First-principles data

formula; system; functional; remark; spin moment integrated in the departing fragment's atomic spheres at 11.8 fs [Bohr magnetons]; spin moment integrated in the departing fragment's atomic spheres at 25.3 fs [Bohr magnetons]; spin moment integrated in the departing fragment's atomic spheres at 38.8 fs [Bohr magnetons]; spin moment integrated in the departing fragment's atomic spheres at 53.8 fs [Bohr magnetons]; spin moment integrated in the departing fragment's atomic spheres at 68.8 fs [Bohr magnetons]; spin moment integrated in the departing fragment's atomic spheres at 88.3 fs [Bohr magnetons]
rearranged form of bare monoclinic HfO2(001), then modified (added HCl: 0.9 per nm²); recoil ejection of Hf from the surface, kick along the outward normal to the Hf atom, which has 5 Hf-O and 1 Hf-Cl bonds to the surface and lies 1.97 Å below the highest atom, 1.06 nm² cell at 0 K, one trajectory after a recoil of 17.58 eV, the departing fragment being the kicked atoms with any ligands that hung on them, less any that have broken away; r2SCAN molecular dynamics; may be off, as the trajectory didn't conserve energy well; 0.00; 0.00; 0.00; 0.00; 0.00; 0.00